At the r2SCAN level, LuTi2AlGa3 (space group Fmm2) shows a near-Fermi-level density of states (DOS, window half-width ≈ 0.4 eV) of 0.741 states/eV per atom, a maximum zone-centre vibrational frequency of the computational cell of 365.1 1/cm and an alloy formation enthalpy from the I4/mmm parent compounds LuTi2Ga4 and LuTi2Al4 of -2.855 meV/atom.

At the PBEsol level, Y2Co3Ge (space group R-3m) shows a near-Fermi-level density of states (DOS, window half-width ≈ 0.4 eV) of 1.121 states/eV per atom, a Hill-averaged shear modulus GH of 50.09 GPa, a Young's modulus E in the Hill approximation of 134.1 GPa, a single-crystal elastic constant C11 of 234.8 GPa, a single-crystal elastic constant C12 of 74.71 GPa and a single-crystal elastic constant C13 of 101.2 GPa.

At the HSE06 level, Pt2SnPb (space group P-6m2) shows a near-Fermi-level density of states (DOS, window half-width ≈ 0.4 eV) of 0.345 states/eV per atom, a maximum zone-centre vibrational frequency of the computational cell of 182.8 1/cm and an alloy formation enthalpy from the P63/mmc parent compounds PtSn and PtPb of 13.54 meV/atom.

At the PBEsol level, In2Ga3P3Te3 (space group Pmm2) shows a near-Fermi-level density of states (DOS, window half-width ≈ 0.4 eV) of 0.112 states/eV per atom, a Hill-averaged shear modulus GH of 26.23 GPa, a Young's modulus E in the Hill approximation of 66.86 GPa, a VRH Poisson's ratio of 0.274, an isotropic aggregate VP of 4.001 km/s and a polycrystalline transverse sound velocity of 2.231 km/s.

According to r2SCAN, TaNb5AsBi5 (space group Imm2) has a near-Fermi-level density of states (DOS, window half-width ≈ 0.4 eV) of 0.390 states/eV per atom.

According to vdW-DF2, V6Pd2CuAu (space group Amm2) has a near-Fermi-level density of states (DOS, window half-width ≈ 0.4 eV) of 0.971 states/eV per atom and an alloy formation enthalpy from the I4mm parent compounds V3PdCu and V3PdAu of 8.705 meV/atom.

According to r²SCAN+D3(BJ), CuAg7S4 (space group Cm) has a near-Fermi-level density of states (DOS, window half-width ≈ 0.4 eV) of 0.057 states/eV per atom and a maximum zone-centre vibrational frequency of the computational cell of 294.5 1/cm.

At the r2SCAN level, ordered Mo0.5W0.5Fe4 (space group Cmmm) shows a near-Fermi-level density of states (DOS, window half-width ≈ 0.4 eV) of 0.690 states/eV per atom, a spin polarization near the Fermi level of -5.42 %, a maximum zone-centre vibrational frequency of the computational cell of 310.8 1/cm, a maximum site-projected spin moment of 2.768 Bohr magnetons and an alloy formation enthalpy from the I4/mmm parent compounds MoFe4 and WFe4 of 0.591 meV/atom.